Computed values

amorphous HfO2 with 6.7 OH per nm², tetrakis(dimethylamido)hafnium adsorbed on a full inhibitor layer of trimethoxy(phenyl)silane (bound by SiPh(OMe)3 + H* → SiC8H11O2* + CH4O; 2.5 per nm²), 1.19 nm² cell; transition-state theory on rev-vdW-DF2//r2SCAN+rVV10 (remark: not checked against measurements; one patch of a glass that a learned potential made; with estimated vibrations); log10 k_des (k_des in s⁻¹) for desorption of the intact molecule at 150 °C 12.0
Ti(cyclo[CCHCHCHCHCH]) adsorbed on Si/Ti-terminated Ti5Si3(0001); r2SCAN+rVV10//rev-vdW-DF2 (remark: the same calculation in rev-vdW-DF2 missed its lab check; run without spin, with rev-vdW-DF2's change with spin added; the program warned about an electronic state); formation energy E_f with respect to solid titanium and gaseous CH4 and H2 5.47 eV
β-Si3N4(0001) with 6.0 F and 6.0 NH per nm², surface Si atom (bonded to F and 2 N, and to F of the adsorbate; 0.4 Å below the adsorbate-free surface's top heavy atom) beside reacted F2 (split into F (on N) and F (on Si)), adsorption density 0.67 nm⁻²; HSE06 ΔSCF on r2SCAN+rVV10 geometries (remark: its lab check passed, but had no case like this; other products may be lower); silicon 2p3/2 ionisation energy referred to the adsorbate-free surface's vacuum level after calibration against a single measured line 108.10 eV; XPS chemical shift of Si 2p3/2 from the substrate component 1.24 eV
gaseous ScCl2I⁺, doublet, cation of: dichloroiodoscandium; ωB97X-D3(BJ); shortest center-to-ligand Sc-Cl distance 2.198 Å; largest Sc–Cl separation between centre and ligand 2.249 Å; internuclear separation R(Sc–I) 2.747 Å; Cl-Sc-Cl bond angle 122 °; θ_min(Cl–Sc–I) 77 °; θ_max(Cl–Sc–I) 117 °
SiH3-covered Si-terminated MnP-type RhSi(011) (cell setting b < a < c), A = 1.58 nm²; rev-vdW-DF2; surface work function at 2.5 adsorbates/nm² 4.60 eV; mean net charge per adsorbate from Bader analysis, coverage 2.5 per nm² 0.22 e; surface work function at 3.8 adsorbates/nm² 4.53 eV; mean net charge per adsorbate from Bader analysis, coverage 3.8 per nm² 0.19 e; surface work function at 5.1 adsorbates/nm² 4.41 eV; mean net charge per adsorbate from Bader analysis, coverage 5.1 per nm² 0.13 e
Si(100)-(2×1), with one H on each dimer atom, Si atom (in C3H9Si; bonded to 3 C, and to Si of the surface) of the adsorbed product of the step Si-H* + SiMe3(NMe2) → Si-SiMe3* + HNMe2, coverage 0.85 per nm²; HSE06 ΔSCF on r2SCAN+rVV10 geometries (remark: not checked against measurements; the product may have lower forms); binding-energy shift ΔEB of the Si 2p3/2 level from that of Si bound to N and 3 C in gaseous (CH3)3SiN(CH3)2 -1.36 eV
gas-phase electron-impact dissociative ionization e + CF3CH2I → CH2ICF2⁺ + F + 2e, parent molecule: 1,1,1-trifluoro-2-iodoethane; r2SCAN-D4//ωB97X-D3(BJ); 0 K thermochemical threshold energy 12.79 eV
isolated neutral Ti–Rh atom pair, minimum-energy electronic state among those found; scalar-relativistic r2SCAN; ΔE from the lowest to the next-lowest electronic configuration found at R = 0.3 Å 0.75 eV; ΔE from the lowest to the next-lowest electronic configuration found at R = 0.4 Å 0.25 eV; ΔE from the lowest to the next-lowest electronic configuration found at R = 0.5 Å 0.15 eV; ΔE from the lowest to the next-lowest electronic configuration found at R = 0.6 Å 0.05 eV; ΔE from the lowest to the next-lowest electronic configuration found at R = 0.7 Å 0.89 eV; ΔE from the lowest to the next-lowest electronic configuration found at R = 0.8 Å 0.80 eV
InGaZnO4 (IGZO) (space group P2/m), substitutional Re on the Ga site, cation-ordered cell, M = 2 μB at charge +2, M = 3 μB at charge +1; r²SCAN (remark: one charge would lose its carrier to a band); ΔQ (+2/+1) 3.94 amu^½ Å; maximum ionic displacement between the +2 and +1 charge states 0.21 Å
amorphous In-Ga-Zn-O (In:Ga:Zn = 1:4:1), O atom (bonded to 2 Ga and 1 Zn; 2.61 Å from the defect) at an O vacancy (charge 0; the missing O was bonded to 1 In and 2 Ga; nearest metals Ga at 1.3 Å, Ga at 1.7 Å, In at 2.5 Å, Ga at 3.1 Å and Ga at 3.4 Å); LAK on r2SCAN geometries (remark: such values missed their lab check; a learned potential made the glass); ¹⁷O C_Q 5.80 MHz
aluminum (100) surface, bare before adsorption, with 9.4 × 10¹⁴ F atoms/cm² adsorbed, reaction 1/2 F2(g) → F(surface), cell area 1.27 nm²; RPBE//r2SCAN+rVV10 (remark: r2SCAN+rVV10 missed its lab check; a rebuilt layer, which a real surface needn't reach); integral reaction energy at this coverage, averaged from zero coverage -4.21 eV; average ΔE of reaction over the coverage range from 6.3 per nm² to the present coverage -4.26 eV
decomposition of adsorbed Ta(NH)Br3 to adsorbed TaNBr3 and adsorbed H on the nitrogen-terminated (10-11) face of ε-TaN; optB88-vdW//rev-vdW-DF2 (remark: this method puts whole depositions too far uphill); energy of reaction with all species adsorbed separately -1.23 eV
the Σ51 (772)[1-10] symmetric tilt grain boundary in bcc Nb; r²SCAN; smallest distance between two Nb atoms 2.49 Å
gaseous ZrCpH3⁻, doublet, anion of: (cyclopentadienyl)trihydridozirconium; ωB97X-D3(BJ); shortest center-to-ligand Zr-C distance 2.414 Å; largest Zr–C separation between centre and ligand 2.584 Å; shortest center-to-ligand Zr-H distance 1.926 Å; largest Zr–H separation between centre and ligand 1.980 Å; Cp-Zr-H angle (min.) 105 °; max ∠(Cp–Zr–H) 136 °
hydrogen at the Σ13 (31-40)[0001] symmetric tilt boundary of hexagonal close-packed Ru, one impurity atom per 0.83 nm²; r²SCAN (remark: this method missed its lab check); lowest segregation energy, referenced to an interstitial site in bulk Ru (negative values favour segregation) -0.22 eV
α-quartz silica, substitutional S on the O site complexed with a vacancy on the O sublattice, total magnetization (μB): 1 for q = +1, 0 for q = 0, metastable minimum for q = +1; HISS (remark: one charge is never the lowest (negative U); such barriers missed their lab check, and real ones can be far lower); ΔEb for h⁺ capture (Marcus), initial charge state 0 0.30 eV
the (20-21)[1-210] symmetric tilt grain boundary in hcp Re; r2SCAN + Landauer transport (remark: this method missed its lab check); RA product 0.921 fΩ m²; electron reflection coefficient R (mean) 51.3 %; G/A (Landauer) 0.5566 ×10¹⁵ S/m²
an O vacancy near the interface of amorphous Al2O3 on bixbyite In2O3(001), 5.2 Å into the amorphous Al2O3 from interface 1, at a site bonded to 3 Al; HSE (remark: one site in one model; the defect moves or rebonds away from this site; a nearby site is lower; a lower state of another sort isn't counted; not converged with the cell's size; a lower structure may be missing; this method missed its lab check); +2/+1 transition level above the VBM of bixbyite In2O3 2.34 eV; transition level below conduction band of bixbyite In2O3 (+2/+1) 0.26 eV; +2/+1 trap level above the valence band edge of amorphous Al2O3 2.30 eV; CTL (+2/+1) depth below the a-Al2O3 CBM 3.14 eV
the gas-phase dissociative electron attachment e⁻ + MoOF3 → MoF3 + O⁻; PBE0-D3(BJ)//ωB97X-D3(BJ) (remark: not checked against measurements); 0 K thermochemical threshold energy 4.42 eV
fluorinated wurtzite ZnO(10-10), with 11.9 F per nm², reaction Zn* + DME(g) → Zn(DME)* (DME = 1,2-dimethoxyethane) at a top Zn atom (originally bonded to 4 F and 1 O), 1.34 nm² cell; r2SCAN+rVV10 (remark: not checked against measurements; the surface is metastable, as it has a lower form); ΔE of ligand uptake -1.37 eV
hydrolytic cleavage of the Si-Si bond of Si(OH)3-SiH3 in liquid water (cluster model for Si), alternative associative route rather than the lowest found, in neat water with 4 additional explicit waters; r2SCAN-D4/SMD//B3LYP-D4 (remark: this method missed its lab check); Gibbs free energy barrier at 25 °C (largest rise from the reactants or any preceding minimum) 87.6 kJ/mol
hexagonal 2H-WS2 (P63/mmc) with W sites 4.17% occupied by Ta (7.7×10²⁰ dopants/cm³), layered bulk, neutral dopants in a periodic supercell, undoped r2SCAN+rVV10 lattice parameters, without SOC; LAK on r2SCAN+rVV10 geometries (remark: the same calculation in HSE06 missed its lab check); optical hole mass with EF shifted rigidly in the undoped host bands to give the same hole count 0.776 m₀; unscreened Drude plasma frequency of the pure host with equivalent rigid-band hole doping 1.17 eV
Pd2Si2Sr (space group I4/mmm), structure optimized with r2SCAN; LAK + Boltzmann transport with a constant mean free path (remark: the same calculation in r2SCAN missed its lab check); 295 K Hall concentration (unsigned, from the mean Hall coefficient) 16.4 ×10²² cm⁻³; Hall-effect mobility at 295 K per nm of carrier mean free path 0.343 cm²/Vs
gas-phase reaction Si(NMe2)3(OMe) → SiH(NMe2)3 + HCHO; transition-state theory on ωB97M-V//PBE0-D3(BJ) (remark: not checked against measurements); common logarithm of the unimolecular rate coefficient in the high-pressure limit (s⁻¹), 200 °C -22.4; common logarithm of the unimolecular rate coefficient in the high-pressure limit (s⁻¹), 300 °C -16.2; common logarithm of the unimolecular rate coefficient in the high-pressure limit (s⁻¹), 400 °C -11.9
4H-silicon carbide, Si-on-C antisite, 4H polytype, charge +1, spin 1/2, on the quasi-cubic site of C, about C1 symmetry, nucleus: C with 4 Si at 1.87 to 1.91 Å, 3.11 Å from the atom with the most spin, mean of 2 alike; HSE; A_iso(¹³C) 16.2 MHz; anisotropic ¹³C HFC A_aniso (A∥ = A_iso + 2A_aniso) 12.1 MHz; net spin within the atom's Voronoi cell 0.110 electrons; Ns↑ − Ns↓ in the atom's PAW sphere 0.004 electrons; integrated p spin density inside the atomic PAW sphere 0.067 electrons
t-Hf0.5Zr0.5O2:Y (P42/nmc) with 12.5% Y on the cation sublattice and 3.12% charge-compensating V_O on the O sublattice, epitaxial constraint: polar phase (001), biaxial strain 0%, orientation of lowest energy for this phase, 1 SQS, Hf14Zr14Y4O62; r2SCAN+rVV10 (remark: the tetragonal cell is distorted, and is tetragonal only on average); effective CN of O 3.4; mean bond length around O 2.157 Å
single phosphorus solute atom on a substitutional site 4.4 Å below the (110) surface of molybdenum; RPBE on rescaled rev-vdW-DF2 geometries (remark: the same calculation in rev-vdW-DF2 missed its lab check on pure metals); E_subst for P replacing Mo, with μ(P) = E(PH3, gas) − (3/2)E(H2, gas) and μ(Mo) = E(solid Mo) per atom 0.29 eV
electron-induced dipolar dissociation of gaseous SnHI2 into H⁻ and rearranged SnI2⁺; B2GP-PLYP-D3(BJ)//ωB97X-D3(BJ) (remark: not checked against measurements); 0 K thermochemical threshold energy 9.20 eV
MgF2(110), reaction Mg* + 2 F* + NH3(g) → Mg vacancy + MgF2(NH3)(g) at a top Mg atom (originally bonded to 5 F), 1.58 nm² cell; RPBE//r2SCAN+rVV10 (remark: not checked against measurements); overall energy of reaction per atom etched 3.33 eV
gas-phase dissociative electron attachment e⁻ + GeF4(py) → GeF3(py)⁻ (as loosely held pieces) + F, py: pyridine; PBE0-D3(BJ)//ωB97X-D3(BJ) (remark: not checked against measurements); 0 K thermochemical threshold energy 1.76 eV
HfO2/SiO2 on Si0.75Ge0.25(001) strained to Si, added P atom (bonded to 1 O at 1.63 Å and 2 Ge at 2.36 Å; 0.3 Å into the Si0.75Ge0.25 from the Si0.75Ge0.25/SiO2 interface at the channel's lower face) at a Si dangling bond (backed by two Ge and one O) with P in place of the Si (charge 0; 0.3 Å into the Si0.75Ge0.25 from the Si0.75Ge0.25/SiO2 interface at the channel's lower face) in a stack; r2SCAN ΔSCF on HSE06 geometries (remark: atoms' shifts narrowly missed their lab check; one small model of the interface; the alloy is an ordered stand-in); P 2p3/2 BE referenced to the Si0.75Ge0.25 VBM (calibrated to a single experimental peak) 129.97 eV
amorphous In2O3, In atom (bonded to 6 O at 2.14 to 2.30 Å), defect-free, quenched sample 1; r2SCAN with semicore states (remark: such values missed their lab check, which had only other elements; a learned potential made the glass); ¹¹⁵In quadrupolar coupling constant C_Q -173 MHz